1. isolated neutral Mn–I diatomic system, CM-frame energies, classical scattering off the repulsive wall of the lowest electronic state found: scalar-relativistic CCSD(T) (remark: not checked against measurements; less sure, as one determinant describes the pair poorly) momentum-transfer cross section (at 100 eV) 4.67 Å², momentum-transfer cross section (at 300 eV) 2.89 Å², momentum-transfer cross section (at 1000 eV) 1.51 Å²
2. gas-phase dissociative ionization e⁻ + Ir(Me-amd)(cod) → Ir(Me-amd)⁺ + cod + 2 e⁻, Me-amd: N,N'-dimethylacetamidinato, cod: 1,5-cyclooctadiene: B2GP-PLYP-D3(BJ)//ωB97X-D3(BJ) (remark: not checked against measurements) thermochemical threshold energy at 0 K 11.38 eV
3. F-substituted H:Si(100)-(2×1) (5.1 F/nm² replacing H, originally one H per dimer atom), recoil ejection of SiF from the surface, 1.18 nm² cell, 0 K, initial velocity along the outward normal given to the whole SiF unit, which is anchored by 3 Si-Si bonds and whose Si sits 1.52 Å below the top atom: r²SCAN mean length of its Si-Si bonds to the surface (before the kick) 2.37 Å, Si-F bond length within the group (before the kick) 1.61 Å, total Bader charge of the group (before the kick) -0.05 e
4. clean Ru(0001) surface, reaction Mo(cht)(CO)3 → Mo(cht)(CO)2* + CO* (Mo(cht)(CO)3 = tricarbonyl(cycloheptatriene)molybdenum), 1.01 nm² of surface per supercell: r2SCAN+rVV10 (remark: not checked against measurements) reaction energy (from the separated reactants to the adsorbed products) -4.97 eV
5. gaseous CH3NCHC(CH2)OH, 10 Pa in a N$_2$ background of 100 Pa: unimolecular rate theory on r2SCAN-D4//PBE0-D3(BJ) (remark: the same calculation in ωB97M-V missed its lab check on main-group rates; faster routes may be missing) log10 of an upper bound on the total one-step unimolecular decomposition rate in s⁻¹ (100 °C) -23.8, log10 of an upper bound on the total one-step unimolecular decomposition rate in s⁻¹ (200 °C) -14.7, log10 of an upper bound on the total one-step unimolecular decomposition rate in s⁻¹ (300 °C) -8.8, log10 of an upper bound on the total one-step unimolecular decomposition rate in s⁻¹ (400 °C) -4.7, temperature at which an upper bound on the total one-step unimolecular decomposition rate reaches 0.01 s⁻¹ 485 °C
6. beta-Si$_3$N$_4$, point defect Cr$_{\mathrm{i}}$: r2SCAN with HSE06 band edges (remark: a lower state may be missing; a further charge may be stable) lowest stable charge -3 e
7. one In atom on a free-standing octahedral (1T) PtSe$_2$ monolayer missing one Se atom from its upper face: RPBE on r2SCAN+rVV10 geometries (remark: the same calculation in r2SCAN+rVV10 missed its lab check; may not be converged; the highest hop lies on one face, not in the crossing) energy relative to the free atom (at the transition state for passing through) -0.58 eV, energy relative to an adatom on the pristine sheet (at the transition state for passing through) 0.52 eV
8. Mo [Im$\bar{3}$m], [0$\bar{1}$1] step (for a miscut toward (100)) on the (211) surface, single-layer height, without reconstruction: LDA on rescaled PBEsol geometries (remark: the same calculation in r2SCAN+rVV10 missed its lab check; not converged with the slab's thickness or the k-mesh; depends on the convention for the terraces' area, here their perpendicular projection) ratio of step energies (this one's per length to that of the step along [-111]) 1.53